DFT results

glassy InGaZnO4, O atom (bonded to 2 In, 1 Ga and 1 Zn; 2.92 Å from the defect) at an O vacancy holding one H (charge -1; as H on metal; the missing O was bonded to 2 In and 1 Zn; nearest metals In at 1.9 Å, Zn at 2.2 Å, In at 2.2 Å, Ga at 3.3 Å and Ga at 3.6 Å) by DFT (r2SCAN) (remark: not checked against measurements; a learned potential made the glass; it may ionize in a larger cell; metals trap two of the electrons, and in HSE06 such forms are almost never as stable as charge +1; includes a lasting rearrangement of the glass; without the cell's charged background, about 0.2 eV higher per unit of positive charge; with the core hole its sign may differ) → initial-state O 1s binding energy relative to the average for oxygen in the defect-free film 0.03 eV, O 1s BE shift (initial state only, same atom, defective minus pristine) -0.13 eV
amorphous oxide with a metal composition of In:Ga:Zn = 1:3:2, O atom (bonded to 2 Ga and 1 Zn; 3.53 Å from the defect) at interstitial H (charge -1; as a hydroxyl; nearest metals Ga at 2.4 Å, Zn at 2.6 Å, In at 3.0 Å, Ga at 3.1 Å and Zn at 3.3 Å) by DFT (r2SCAN) (remark: not checked against measurements; a learned potential made the glass; metals trap two of the electrons, and in HSE06 such forms are almost never as stable as charge +1; includes a lasting rearrangement of the glass; without the cell's charged background, about 0.2 eV higher per unit of positive charge; with the core hole its sign may differ) → initial-state O 1s binding energy relative to the average for oxygen in the defect-free film 0.58 eV, O 1s BE shift (initial state only, same atom, defective minus pristine) 0.23 eV
amorphous In-Zn mixed oxide with a molar In-to-Zn ratio of 1:1, O atom (bonded to 2 In and 1 Zn; to 3 In without the defect; 1.48 Å from the defect) at interstitial H (charge -1; as a hydroxyl; nearest metals Zn at 2.5 Å, In at 2.6 Å, In at 2.7 Å, Zn at 2.8 Å and In at 2.8 Å) by DFT (r2SCAN) (remark: not checked against measurements; a learned potential made the glass; it may ionize in a larger cell; metals trap two of the electrons, and in HSE06 such forms are almost never as stable as charge +1; includes a lasting rearrangement of the glass; without the cell's charged background, about 0.2 eV higher per unit of positive charge; with the core hole its sign may differ) → initial-state O 1s binding energy relative to the average for oxygen in the defect-free film -0.13 eV, O 1s BE shift (initial state only, same atom, defective minus pristine) -0.08 eV
amorphous In-Ga-Zn oxide (In:Ga:Zn = 2:1:1), O atom (bonded to 2 In, 1 Ga and 1 Zn; 3.06 Å from the defect) at interstitial H (charge -1; as H on metal; nearest metals Zn at 1.5 Å, Ga at 2.1 Å, In at 2.6 Å, In at 3.2 Å and Ga at 3.5 Å) by DFT (r2SCAN) (remark: not checked against measurements; a learned potential made the glass; usually not the lowest form at this charge; without the cell's charged background, about 0.2 eV higher per unit of positive charge; with the core hole its sign may differ) → initial-state O 1s binding energy relative to the average for oxygen in the defect-free film 0.02 eV, O 1s BE shift (initial state only, same atom, defective minus pristine) 0.13 eV
amorphous oxide with a metal composition of In:Ga:Zn = 2:1:2, O atom (bonded to 1 In, 1 Ga and 1 Zn; 3.32 Å from the defect) at interstitial H (charge +1; as a hydroxyl; nearest metals Zn at 2.5 Å, Zn at 2.6 Å, In at 2.8 Å, Zn at 2.9 Å and Zn at 3.0 Å) by DFT (r2SCAN) (remark: not checked against measurements; a learned potential made the glass; without the cell's charged background, about 0.2 eV higher per unit of positive charge; with the core hole its sign may differ) → initial-state O 1s binding energy relative to the average for oxygen in the defect-free film -0.07 eV, O 1s BE shift (initial state only, same atom, defective minus pristine) 0.06 eV
amorphous In-Ga mixed oxide with a molar In-to-Ga ratio of 1:1, O atom (bonded to 3 In and 1 Ga; 3.21 Å from the defect) at interstitial H (charge -1; as a hydroxyl; nearest metals Ga at 2.5 Å, In at 2.7 Å, Ga at 2.8 Å, In at 3.1 Å and Ga at 3.3 Å) by DFT (r2SCAN) (remark: not checked against measurements; a learned potential made the glass; it may ionize in a larger cell; metals trap two of the electrons, and in HSE06 such forms are almost never as stable as charge +1; includes a lasting rearrangement of the glass; without the cell's charged background, about 0.2 eV higher per unit of positive charge; with the core hole its sign may differ) → initial-state O 1s binding energy relative to the average for oxygen in the defect-free film 0.07 eV, O 1s BE shift (initial state only, same atom, defective minus pristine) -0.48 eV
amorphous Ga-Zn mixed oxide with a molar Ga-to-Zn ratio of 1:1, O atom (bonded to 1 Ga and 3 Zn; 2.93 Å from the defect) at interstitial H (charge -1; as H on metal; nearest metals Zn at 1.7 Å, Zn at 1.9 Å, Zn at 2.3 Å, Zn at 2.8 Å and Zn at 3.0 Å) by DFT (r2SCAN) (remark: not checked against measurements; a learned potential made the glass; usually not the lowest form at this charge; includes a lasting rearrangement of the glass; without the cell's charged background, about 0.2 eV higher per unit of positive charge; with the core hole its sign may differ) → initial-state O 1s binding energy relative to the average for oxygen in the defect-free film -0.43 eV, O 1s BE shift (initial state only, same atom, defective minus pristine) 0.07 eV
amorphous In-Ga mixed oxide with a molar In-to-Ga ratio of 3:1, O atom (of a hydroxyl; neighbours In at 2.13 Å (which has 6 O), Ga at 2.20 Å (5 O), In at 2.25 Å (5 O); H at 0.972 Å; 0.97 Å from the defect) at interstitial H (charge +1; as a hydroxyl; nearest metals In at 2.8 Å, Ga at 2.9 Å, In at 2.9 Å, In at 3.1 Å and In at 3.1 Å) by DFT (r2SCAN) (remark: not checked against measurements; a learned potential made the glass; includes a lasting rearrangement of the glass; without the cell's charged background, about 0.2 eV higher per unit of positive charge; with the core hole its sign may differ) → initial-state O 1s binding energy relative to the average for oxygen in the defect-free film 0.81 eV, O 1s BE shift (initial state only, same atom, defective minus pristine) 0.60 eV
amorphous In-Zn mixed oxide with a molar In-to-Zn ratio of 1:5, O atom (bonded to 4 Zn; 3.05 Å from the defect) at an O vacancy (charge +2; the missing O was bonded to 4 Zn; nearest metals Zn at 2.1 Å, Zn at 2.5 Å, Zn at 2.6 Å, Zn at 2.7 Å and Zn at 3.7 Å) by DFT (r2SCAN) (remark: not checked against measurements; a learned potential made the glass; includes a lasting rearrangement of the glass; without the cell's charged background, about 0.2 eV higher per unit of positive charge; with the core hole its sign may differ) → initial-state O 1s binding energy relative to the average for oxygen in the defect-free film 0.31 eV, O 1s BE shift (initial state only, same atom, defective minus pristine) 0.18 eV
amorphous In-Ga-Zn oxide (In:Ga:Zn = 2:2:1), O atom (of a hydroxyl; neighbours Ga at 2.07 Å (which has 5 O), In at 2.27 Å (5 O), In at 2.35 Å (6 O); H at 0.969 Å; 0.97 Å from the defect) at interstitial H (charge -1; as a hydroxyl; nearest metals Ga at 2.4 Å, In at 2.6 Å, In at 2.7 Å, In at 3.2 Å and In at 3.2 Å) by DFT (r2SCAN) (remark: not checked against measurements; a learned potential made the glass; metals trap two of the electrons, and in HSE06 such forms are almost never as stable as charge +1; includes a lasting rearrangement of the glass; without the cell's charged background, about 0.2 eV higher per unit of positive charge; with the core hole its sign may differ) → initial-state O 1s binding energy relative to the average for oxygen in the defect-free film 0.25 eV, O 1s BE shift (initial state only, same atom, defective minus pristine) 0.50 eV
amorphous In-Ga-Zn oxide (In:Ga:Zn = 1:3:6), O atom (bonded to 1 Ga and 2 Zn; 3.90 Å from the defect) at an O vacancy holding one H (charge +1; as H on metal; the missing O was bonded to 2 Ga and 1 Zn; nearest metals Ga at 1.8 Å, Zn at 2.3 Å, Ga at 2.3 Å, Zn at 3.1 Å and Ga at 3.1 Å) by DFT (r2SCAN) (remark: not checked against measurements; a learned potential made the glass; without the cell's charged background, about 0.2 eV higher per unit of positive charge; with the core hole its sign may differ) → initial-state O 1s binding energy relative to the average for oxygen in the defect-free film -0.26 eV, O 1s BE shift (initial state only, same atom, defective minus pristine) 0.00 eV
amorphous In-Ga-Zn oxide (In:Ga:Zn = 3:1:2), O vacancy (charge +2) by DFT (r2SCAN) (remark: not checked against measurements; a learned potential made the glass; without the cell's charged background, about 0.2 eV higher per unit of positive charge; with the core hole its sign may differ; some sites include a lasting rearrangement of the glass) → initial-state ΔE_B(O 1s) (mean for the defect's O neighbors within 4 Å, referenced to the same atoms in the defect-free cell, averaged over 21 sites) 0.16 eV, initial-state O 1s binding energy shift (averaged over O atoms within 4 Å of the defect, relative to the same atoms in the defect-free structure, minimum of 21 sites) -0.05 eV, initial-state chemical shift of the O 1s binding energy (average for neighbouring O atoms up to 4 Å from the defect, relative to their own defect-free values, upper end of the range over 21 sites) 0.39 eV
amorphous In-Ga-Zn oxide (In:Ga:Zn = 1:1:4), O atom (bonded to 4 Zn; 3.14 Å from the defect) at an O vacancy holding one H (charge -1; as H on metal; the missing O was bonded to 4 Zn; nearest metals Zn at 1.5 Å, Zn at 1.7 Å, In at 2.1 Å, Zn at 2.7 Å and Zn at 3.3 Å) by DFT (r2SCAN) (remark: not checked against measurements; a learned potential made the glass; it may ionize in a larger cell; metals trap two of the electrons, and in HSE06 such forms are almost never as stable as charge +1; without the cell's charged background, about 0.2 eV higher per unit of positive charge; with the core hole its sign may differ) → initial-state O 1s binding energy relative to the average for oxygen in the defect-free film 0.09 eV, O 1s BE shift (initial state only, same atom, defective minus pristine) -0.01 eV
amorphous In-Zn mixed oxide with a molar In-to-Zn ratio of 5:1, O atom (bonded to 3 In and 1 Zn; 3.33 Å from the defect) at interstitial H (charge +1; as a hydroxyl; nearest metals In at 2.6 Å, In at 2.7 Å, In at 2.7 Å, In at 2.8 Å and In at 3.0 Å) by DFT (r2SCAN) (remark: not checked against measurements; a learned potential made the glass; without the cell's charged background, about 0.2 eV higher per unit of positive charge; with the core hole its sign may differ) → initial-state O 1s binding energy relative to the average for oxygen in the defect-free film 0.30 eV, O 1s BE shift (initial state only, same atom, defective minus pristine) 0.11 eV
amorphous oxide with a metal composition of In:Ga:Zn = 1:4:1, O atom (bonded to 1 In, 1 Ga and 1 Zn; 3.62 Å from the defect) at an O vacancy (charge +2; the missing O was bonded to 1 In and 2 Ga; nearest metals Ga at 2.6 Å, In at 2.7 Å, Ga at 3.1 Å, Ga at 3.3 Å and Zn at 3.4 Å) by DFT (r2SCAN) (remark: not checked against measurements; a learned potential made the glass; includes a lasting rearrangement of the glass; without the cell's charged background, about 0.2 eV higher per unit of positive charge; with the core hole its sign may differ) → initial-state O 1s binding energy relative to the average for oxygen in the defect-free film -0.38 eV, O 1s BE shift (initial state only, same atom, defective minus pristine) -0.06 eV
amorphous In-Zn oxide (In:Zn = 2:1), O atom (bonded to 3 In; 3.85 Å from the defect) at an O vacancy (charge 0; the missing O was bonded to 3 In; nearest metals In at 1.4 Å, In at 2.1 Å, In at 2.4 Å, In at 3.3 Å and In at 3.3 Å) by DFT (r2SCAN) (remark: not checked against measurements; a learned potential made the glass; with the core hole its sign may differ) → initial-state O 1s binding energy relative to the average for oxygen in the defect-free film -0.20 eV, O 1s BE shift (initial state only, same atom, defective minus pristine) -0.06 eV
amorphous oxide with a metal composition of In:Ga:Zn = 4:2:3, O atom (bonded to 3 In; 2.97 Å from the defect) at interstitial H (charge -1; as H on metal; nearest metals In at 1.8 Å, Ga at 2.3 Å, Ga at 2.7 Å, Zn at 2.8 Å and Zn at 3.0 Å) by DFT (r2SCAN) (remark: not checked against measurements; a learned potential made the glass; usually not the lowest form at this charge; without the cell's charged background, about 0.2 eV higher per unit of positive charge; with the core hole its sign may differ) → initial-state O 1s binding energy relative to the average for oxygen in the defect-free film -0.35 eV, O 1s BE shift (initial state only, same atom, defective minus pristine) -0.18 eV
amorphous oxide with a metal composition of In:Ga:Zn = 3:2:1, interstitial H (charge -1) by DFT (r2SCAN) (remark: not checked against measurements; a learned potential made the glass; without the cell's charged background, about 0.2 eV higher per unit of positive charge; with the core hole its sign may differ; some sites aren't minima in HSE06; some sites include a lasting rearrangement of the glass; most sites probably have a lower form) → initial-state ΔE_B(O 1s) (mean for the defect's O neighbors within 4 Å, referenced to the same atoms in the defect-free cell, averaged over 7 sites) -0.10 eV, initial-state O 1s binding energy shift (averaged over O atoms within 4 Å of the defect, relative to the same atoms in the defect-free structure, minimum of 7 sites) -0.20 eV, initial-state chemical shift of the O 1s binding energy (average for neighbouring O atoms up to 4 Å from the defect, relative to their own defect-free values, upper end of the range over 7 sites) 0.00 eV
amorphous oxide with a metal composition of In:Ga:Zn = 4:1:1, O atom (bonded to 2 In and 1 Ga; 2.79 Å from the defect) at an O vacancy (charge 0; the missing O was bonded to 2 In and 1 Ga; nearest metals In at 1.6 Å, In at 1.8 Å, Ga at 2.8 Å, In at 3.2 Å and In at 3.9 Å) by DFT (r2SCAN) (remark: not checked against measurements; a learned potential made the glass; includes a lasting rearrangement of the glass; with the core hole its sign may differ) → initial-state O 1s binding energy relative to the average for oxygen in the defect-free film 0.05 eV, O 1s BE shift (initial state only, same atom, defective minus pristine) 0.33 eV
amorphous In-Ga mixed oxide with a molar In-to-Ga ratio of 2:1, O atom (bonded to 3 Ga; 3.63 Å from the defect) at an O vacancy (charge +2; the missing O was bonded to 3 In and 1 Ga; nearest metals Ga at 2.1 Å, In at 2.4 Å, In at 2.6 Å, Ga at 3.2 Å and In at 3.3 Å) by DFT (r2SCAN) (remark: not checked against measurements; a learned potential made the glass; without the cell's charged background, about 0.2 eV higher per unit of positive charge; with the core hole its sign may differ) → initial-state O 1s binding energy relative to the average for oxygen in the defect-free film 0.52 eV, O 1s BE shift (initial state only, same atom, defective minus pristine) -0.14 eV
amorphous oxide with a metal composition of In:Ga:Zn = 10:1:1, O atom (bonded to 3 In and 1 Ga; to 2 In and 1 Ga without the defect; 3.93 Å from the defect) at interstitial H (charge +1; as a hydroxyl; nearest metals In at 2.5 Å, In at 2.6 Å, In at 2.8 Å, In at 2.9 Å and In at 2.9 Å) by DFT (r2SCAN) (remark: not checked against measurements; a learned potential made the glass; the structure isn't a minimum in HSE06; includes a lasting rearrangement of the glass; without the cell's charged background, about 0.2 eV higher per unit of positive charge; with the core hole its sign may differ) → initial-state O 1s binding energy relative to the average for oxygen in the defect-free film 0.50 eV, O 1s BE shift (initial state only, same atom, defective minus pristine) 0.52 eV
amorphous oxide with a metal composition of In:Ga:Zn = 1:2:1, O atom (bonded to 1 In and 2 Ga; 3.59 Å from the defect) at an O vacancy holding one H (charge +1; as H on metal; the missing O was bonded to 1 Ga and 3 Zn; nearest metals Zn at 1.7 Å, Zn at 1.9 Å, Zn at 2.1 Å, Ga at 2.7 Å and In at 3.5 Å) by DFT (r2SCAN) (remark: not checked against measurements; a learned potential made the glass; without the cell's charged background, about 0.2 eV higher per unit of positive charge; with the core hole its sign may differ) → initial-state O 1s binding energy relative to the average for oxygen in the defect-free film -0.20 eV, O 1s BE shift (initial state only, same atom, defective minus pristine) 0.09 eV
amorphous oxide with a metal composition of In:Ga:Zn = 3:1:1, O atom (bonded to 1 In, 1 Ga and 1 Zn; 2.44 Å from the defect) at an O vacancy (charge +2; the missing O was bonded to 2 In, 1 Ga and 1 Zn; nearest metals Zn at 2.1 Å, In at 2.4 Å, Ga at 2.5 Å, In at 2.7 Å and Zn at 3.3 Å) by DFT (r2SCAN) (remark: not checked against measurements; a learned potential made the glass; includes a lasting rearrangement of the glass; without the cell's charged background, about 0.2 eV higher per unit of positive charge; with the core hole its sign may differ) → initial-state O 1s binding energy relative to the average for oxygen in the defect-free film 0.08 eV, O 1s BE shift (initial state only, same atom, defective minus pristine) 0.57 eV
amorphous In-Zn oxide (In:Zn = 1:3), O atom (bonded to 4 Zn; 2.74 Å from the defect) at an O vacancy holding one H (charge +1; as H on metal; the missing O was bonded to 2 In and 1 Zn; nearest metals Zn at 1.8 Å, In at 2.1 Å, Zn at 2.7 Å, In at 2.7 Å and Zn at 2.9 Å) by DFT (r2SCAN) (remark: not checked against measurements; a learned potential made the glass; includes a lasting rearrangement of the glass; without the cell's charged background, about 0.2 eV higher per unit of positive charge; with the core hole its sign may differ) → initial-state O 1s binding energy relative to the average for oxygen in the defect-free film 0.11 eV, O 1s BE shift (initial state only, same atom, defective minus pristine) -0.08 eV
amorphous In-Ga-Zn oxide (In:Ga:Zn = 1:1:2), O atom (bonded to 1 In, 1 Ga and 2 Zn; to 1 In, 1 Ga and 1 Zn without the defect; 2.85 Å from the defect) at an O vacancy (charge 0; the missing O was bonded to 2 Ga and 1 Zn; nearest metals Ga at 1.4 Å, Ga at 1.4 Å, Zn at 2.1 Å, In at 3.1 Å and Zn at 3.2 Å) by DFT (r2SCAN) (remark: not checked against measurements; a learned potential made the glass; with the core hole its sign may differ) → initial-state O 1s binding energy relative to the average for oxygen in the defect-free film 0.06 eV, O 1s BE shift (initial state only, same atom, defective minus pristine) 0.25 eV
amorphous In-Ga-Zn oxide (In:Ga:Zn = 5:1:6), O atom (bonded to 2 In and 2 Zn; 2.80 Å from the defect) at an O vacancy (charge +2; the missing O was bonded to 2 In and 2 Zn; nearest metals Zn at 2.3 Å, In at 2.4 Å, Zn at 2.5 Å, In at 2.6 Å and Zn at 3.0 Å) by DFT (r2SCAN) (remark: not checked against measurements; a learned potential made the glass; without the cell's charged background, about 0.2 eV higher per unit of positive charge; with the core hole its sign may differ) → initial-state O 1s binding energy relative to the average for oxygen in the defect-free film 0.31 eV, O 1s BE shift (initial state only, same atom, defective minus pristine) 0.48 eV
amorphous oxide with a metal composition of In:Ga:Zn = 5:1:3, O atom (bonded to 3 In and 1 Zn; 3.84 Å from the defect) at interstitial H (charge -1; as a hydroxyl; nearest metals Zn at 2.6 Å, In at 2.8 Å, In at 2.9 Å, In at 3.1 Å and In at 3.1 Å) by DFT (r2SCAN) (remark: not checked against measurements; a learned potential made the glass; metals trap two of the electrons, and in HSE06 such forms are almost never as stable as charge +1; includes a lasting rearrangement of the glass; without the cell's charged background, about 0.2 eV higher per unit of positive charge; with the core hole its sign may differ) → initial-state O 1s binding energy relative to the average for oxygen in the defect-free film 0.22 eV, O 1s BE shift (initial state only, same atom, defective minus pristine) -0.20 eV
glassy Ga2O3, O atom (bonded to 3 Ga; 4.00 Å from the defect) at an O vacancy holding two H (charge +2; as one H on metal and a hydroxyl; the missing O was bonded to 4 Ga; nearest metals Ga at 1.8 Å, Ga at 2.1 Å, Ga at 2.2 Å, Ga at 2.4 Å and Ga at 3.3 Å) by DFT (r2SCAN) (remark: not checked against measurements; a learned potential made the glass; without the cell's charged background, about 0.2 eV higher per unit of positive charge; with the core hole its sign may differ) → initial-state O 1s binding energy relative to the average for oxygen in the defect-free film 0.37 eV, O 1s BE shift (initial state only, same atom, defective minus pristine) -0.01 eV